{"compound": "Co1 Ir1 Si4", "space_group": "P4/mmm", "system": "(101) surface plane, thickness t = 9.6 Å", "method": "GGA-PBE", "remark": "doubtful: the cell's symmetry or starting geometry may have kept it from a lower structure", "surface energy [J/m²]": 1.20}
{"compound": "Al1 B1 N2", "space_group": "Pmc2₁", "system": "(010) surface plane, thickness t = 10.0 Å", "method": "GGA-PBEsol", "surface energy [J/m²]": 2.92}
{"compound": "CsCl-type SiRu", "system": "(110) surface plane, thickness t = 6.2 Å", "method": "RPBE", "remark": "doubtful: it includes the strain energy of another functional's geometry", "surface energy [J/m²]": 1.40}
{"compound": "TiO2(B)", "space_group": "C2/m", "system": "(100) surface, 5.8 Å film", "method": "DFT-LDA", "surface energy [J/m²]": 0.64, "experiment": "TiO2 (rutile, P42/mnm): mean surface energy 2.2 J/m² (calorimetry)"}
{"compound": "C2 Si1 Ti1", "space_group": "P3m1", "system": "(112̄0) surface plane, thickness t = 4.9 Å", "method": "DFT-LDA", "remark": "doubtful: it includes the strain energy of another functional's geometry", "surface energy [J/m²]": 2.47}
{"compound": "AgCu2Sn", "space_group": "Pmn21", "system": "(100) surface, 4.4 Å film", "method": "PET-OMAD-S (machine-learned potential)", "surface energy [J/m²]": 0.89}
{"compound": "Ga1 In1 N3 Sc1", "space_group": "P2₁/m", "system": "(100) surface plane, thickness t = 5.6 Å", "method": "PET-OMAD-S (machine-learned potential)", "surface energy [J/m²]": 2.43}
{"compound": "PbCdTe2", "space_group": "R-3m", "system": "(11-20) surface, 4.5 Å film", "method": "RPBE", "remark": "doubtful: it includes the strain energy of another functional's geometry", "surface energy [J/m²]": 0.07}
{"compound": "iridium ditelluride", "space_group": "C2/m", "system": "(010) surface plane, thickness t = 4.0 Å", "method": "GGA-PBE", "remark": "doubtful: it includes the strain energy of another functional's geometry", "surface energy [J/m²]": 0.78}
{"compound": "Co1 I1 Ni1 Sb1", "space_group": "P3m1", "system": "(112̄0) surface plane, thickness t = 3.9 Å", "method": "PET-OMat-S (machine-learned potential)", "surface energy [J/m²]": 0.29}
{"compound": "As1 Ga2 In1 Sb2", "space_group": "I4̄m2", "system": "(100) surface plane, thickness t = 5.5 Å", "method": "PBE+D3", "remark": "doubtful: it includes the strain energy of another functional's geometry", "surface energy [J/m²]": 0.35}
{"compound": "Al1 Ga4 N5", "space_group": "I4̄", "system": "(100) surface plane, thickness t = 7.1 Å", "method": "PET-MAD-S 1.6 (machine-learned potential)", "surface energy [J/m²]": 3.71}
{"compound": "As2 Ga5 P1 Sb2", "space_group": "Imm2", "system": "(100) surface plane, thickness t = 4.2 Å", "method": "r²SCAN", "remark": "doubtful: it includes the strain energy of another functional's geometry", "surface energy [J/m²]": 0.51}
{"compound": "As2 Au2 Sr1", "space_group": "P4/nmm", "system": "(100) surface plane, thickness t = 6.8 Å", "method": "GGA-PBEsol", "surface energy [J/m²]": 0.62}
{"compound": "rock-salt lithium fluoride", "system": "(110) surface plane, thickness t = 7.2 Å", "method": "r²SCAN", "surface energy [J/m²]": 0.94, "experiment": "LiF (Fm-3m): surface energy 0.34 J/m² (single crystal)"}
{"compound": "Al3 As4 In1", "space_group": "Cm", "system": "(010) surface plane, thickness t = 10.2 Å", "method": "GGA-PBEsol", "surface energy [J/m²]": 0.72}